Simulation summary

Calculations on Sr-substituted ZnO in the zinc blende structure, with a Sr cation site fraction of 16.7% (fully relaxed, single Zn$_{40}$Sr$_8$O$_{48}$ SQS) with r2SCAN+rVV10 yield an average Bader charge per Zn atom of 1.26 e, an average Bader charge per Sr atom of 1.54 e and an average Bader charge per O atom of -1.31 e.
With r2SCAN meta-GGA, we obtain for a random wurtzite Zn0.833Mg0.167O alloy an average net Bader charge of Zn of 1.28 e, an average net Bader charge of Mg of 1.74 e and an average net Bader charge of O of -1.36 e.
With r2SCAN+rVV10, we obtain for Cd-substituted ZnO in the zinc blende structure, with a Cd cation site fraction of 16.7% (fully relaxed, single Zn$_{40}$Cd$_8$O$_{48}$ SQS) an average Bader charge per Zn atom of 1.28 e, an average Bader charge per Cd atom of 1.20 e and an average Bader charge per O atom of -1.27 e.
With r2SCAN+rVV10, we obtain for planar-constrained hexagonal h-ZnO with 50% of the cations replaced by Mg (fully relaxed, single Zn$_{24}$Mg$_{24}$O$_{48}$ SQS) an average Bader charge per Zn atom of 1.30 e, an average Bader charge per Mg atom of 1.74 e and an average Bader charge per O atom of -1.52 e.
With r2SCAN+rVV10, we obtain for antipolar orthorhombic Pbca Hf$_{0.5}$Zr$_{0.5}$O$_2$ with a zinc cation fraction of 3.12% and a compensating oxygen-vacancy concentration of 1.56% of O sites (fully relaxed, single Zr$_{16}$Hf$_{15}$ZnO$_{63}$ SQS) an average Bader charge per Zn atom of 1.38 e, an average Bader charge per Hf atom of 2.73 e, an average Bader charge per Zr atom of 2.69 e and an average Bader charge per O atom of -1.35 e.
Calculations on rock salt ZnO with Na on 16.7% of the cation sites and Al on 16.7% of the cation sites (stress-free, one quasi-random Zn32Na8Al8O48 cell) with r2SCAN+rVV10 yield an average Bader charge per Zn atom of 1.32 e, an average Bader charge per Al atom of 2.58 e, an average Bader charge per Na atom of 0.85 e and an average Bader charge per O atom of -1.45 e.
Calculations on ZrO$_2$ with the monoclinic P21/c structure, Zn acceptors on 3.12% of the cation sublattice, O-site vacancies (1.56%) providing charge compensation (fully relaxed, single Zr$_{31}$ZnO$_{63}$ SQS) with r2SCAN+rVV10 yield an average Bader charge per Zn atom of 1.37 e, an average Bader charge per Zr atom of 2.68 e and an average Bader charge per O atom of -1.34 e.
Calculations on Li and Al co-doped wurtzite ZnO (16.7% and 16.7% of cation sites, respectively) (fully relaxed, single Zn$_{32}$Li$_8$Al$_8$O$_{48}$ SQS) with r2SCAN+rVV10 yield an average Bader charge per Zn atom of 1.28 e, an average Bader charge per Li atom of 0.89 e, an average Bader charge per Al atom of 2.56 e and an average Bader charge per O atom of -1.43 e.
Calculations on wurtzite ZnO with uncompensated vacancies on 2.08% of the O sites (stress-free, Zn48O47 cell) with r2SCAN+rVV10 yield an average Bader charge per Zn atom of 1.26 e and an average Bader charge per O atom of -1.29 e.
With r2SCAN+rVV10, we obtain for wurtzite Zn$_{0.67}$Mg$_{0.33}$O with 4.17% Ca on the cation sublattice (fully relaxed, single Zn$_{30}$Mg$_{16}$Ca$_2$O$_{48}$ SQS) an average Bader charge per Zn atom of 1.27 e, an average Bader charge per Mg atom of 1.73 e, an average Bader charge per Ca atom of 1.52 e and an average Bader charge per O atom of -1.44 e.
With r2SCAN+rVV10, we obtain for Hf$_{0.5}$Zr$_{0.5}$O$_2$ with the monoclinic P21/c structure, Zn acceptors on 3.12% of the cation sublattice, O-site vacancies (1.56%) providing charge compensation (polar-phase (111) in-plane lattice, ε$_∥$ = 0%, this phase in its lowest-energy epitaxial orientation, single quasirandom Zr$_{16}$Hf$_{15}$ZnO$_{63}$ supercell) (remark: the monoclinic phase is strongly distorted) an average Bader charge per Zn atom of 1.37 e, an average Bader charge per Hf atom of 2.73 e, an average Bader charge per Zr atom of 2.69 e and an average Bader charge per O atom of -1.35 e.
With r2SCAN+rVV10, we obtain for rock salt ZnO with uncompensated vacancies on 6.25% of the O sites (supercell of Zn$_{48}$O$_{45}$, σ$_{ij}$ = 0 for all components) (remark: an electronic state is unsure) an average Bader charge per Zn atom of 1.25 e and an average Bader charge per O atom of -1.33 e.
With r2SCAN+rVV10, we obtain for planar-constrained hexagonal h-ZnO with 4.17% of the cations replaced by Sr (fully relaxed, single Zn$_{46}$Sr$_2$O$_{48}$ SQS) an average Bader charge per Zn atom of 1.30 e, an average Bader charge per Sr atom of 1.52 e and an average Bader charge per O atom of -1.31 e.
With r2SCAN+rVV10, we obtain for wurtzite ZnO with 50% Cd on the cation sublattice (fully relaxed, single Zn$_{24}$Cd$_{24}$O$_{48}$ SQS) an average Bader charge per Zn atom of 1.29 e, an average Bader charge per Cd atom of 1.21 e and an average Bader charge per O atom of -1.25 e.
Calculations on wurtzite-type ZnO containing Ga at 8.33% of cation sites and charge-balancing cation vacancies at 4.17% of cation sites (fully relaxed, single Zn$_{42}$Ga$_4$O$_{48}$ SQS) with r2SCAN+rVV10 yield an average Bader charge per Zn atom of 1.29 e, an average Bader charge per Ga atom of 1.91 e and an average Bader charge per O atom of -1.29 e.
Calculations on ZnO in the layered hexagonal phase, with the layers constrained to be flat (-2% biaxial strain relative to the wurtzite phase's (0001) plane) with r2SCAN+rVV10 yield an average Bader charge per Zn atom of 1.30 e and an average Bader charge per O atom of -1.30 e.
With r2SCAN+rVV10, we obtain for Na and Ga co-doped wurtzite ZnO (4.17% and 4.17% of cation sites, respectively) (fully relaxed, single Zn$_{44}$Na$_2$Ga$_2$O$_{48}$ SQS) an average Bader charge per Zn atom of 1.29 e, an average Bader charge per Na atom of 0.85 e, an average Bader charge per Ga atom of 1.91 e and an average Bader charge per O atom of -1.30 e.
With r2SCAN+rVV10, we obtain for Na and In co-doped wurtzite ZnO (4.17% and 4.17% of cation sites, respectively) (fully relaxed, single Zn$_{44}$Na$_2$In$_2$O$_{48}$ SQS) an average Bader charge per Zn atom of 1.29 e, an average Bader charge per Na atom of 0.85 e, an average Bader charge per In atom of 1.84 e and an average Bader charge per O atom of -1.29 e.